gaseous VCl3(NMe2), name: trichloro(dimethylamido)vanadium
functional: binary-encounter-Bethe (BEB) theory on G0W0 levels//ωB97X-D3(BJ)
remark: not checked against measurements
peak total electron-impact ionization cross section: 22.0 Å²
electron energy at the peak of the ionization cross section: 74 eV